Simulation summary

- Zr₂Si (I4/mcm, tetragonal): PBEsol logarithmic average phonon frequency ω_log 21.1 meV, product λ⟨ω²⟩ of EPC constant and mean square phonon frequency 122 meV²
- Zr3Co3In (Cmcm): PBEsol logarithmic average phonon frequency ω_log 15.0 meV, intrinsic London penetration depth 77 nm, ξ0 (clean limit) 293 nm, Fermi-surface variation of the superconducting energy gap Δ 47 %, product λ⟨ω²⟩ of EPC constant and mean square phonon frequency 154 meV²
- Sr₂Mg₁₆In (Cm, monoclinic), spin-orbit: if heavy: r2SCAN logarithmic average phonon frequency ω_log 16.3 meV, r2SCAN λ⟨ω²⟩ with spin-orbit correction where applied 106 meV²
- Mg₂ScO₃ (Immm, orthorhombic): PBEsol logarithmic average phonon frequency ω_log 32.1 meV, product λ⟨ω²⟩ of EPC constant and mean square phonon frequency 353 meV²
- Zr8C3N4 (R-3m): r2SCAN logarithmic average phonon frequency ω_log 36.5 meV, λep⟨(ħω)²⟩ with the r²SCAN functional 622 meV²
- YO (Fm-3m): PBEsol logarithmic average phonon frequency ω_log 19.1 meV, intrinsic London penetration depth 35 nm, ξ0 (clean limit) 44 nm, Fermi-surface variation of the superconducting energy gap Δ 57 %, product λ⟨ω²⟩ of EPC constant and mean square phonon frequency 691 meV²
- Cu3Au-type Zr₃In: PBEsol logarithmic average phonon frequency ω_log 14.8 meV, intrinsic London penetration depth 60 nm, ξ0 (clean limit) 2404 nm, product λ⟨ω²⟩ of EPC constant and mean square phonon frequency 101 meV²
- Sc₂HfS₄ (Cmmm, orthorhombic): PBEsol logarithmic average phonon frequency ω_log 17.2 meV, intrinsic London penetration depth 54 nm, ξ0 (clean limit) 344 nm, Fermi-surface variation of the superconducting energy gap Δ 81 %, product λ⟨ω²⟩ of EPC constant and mean square phonon frequency 263 meV²
- Y₂SCl₂ (R3̄m, rhombohedral): PBEsol logarithmic average phonon frequency ω_log 12.9 meV, intrinsic London penetration depth 72 nm, ξ0 (clean limit) 374 nm, Fermi-surface variation of the superconducting energy gap Δ 61 %, product λ⟨ω²⟩ of EPC constant and mean square phonon frequency 156 meV²
- NiZnAl₄ (P4/mcc, tetragonal), spin-orbit: if heavy: r2SCAN logarithmic average phonon frequency ω_log 13.3 meV, r2SCAN London penetration depth λL in the clean limit, including any SOC correction 32 nm, clean-limit coherence length (r2SCAN, with any SOC correction) 1350 nm, r2SCAN λ⟨ω²⟩ with spin-orbit correction where applied 254 meV²
- Ba₃Nb₂S₇ (I4/mmm, tetragonal): PBEsol logarithmic average phonon frequency ω_log 17.2 meV, product λ⟨ω²⟩ of EPC constant and mean square phonon frequency 148 meV²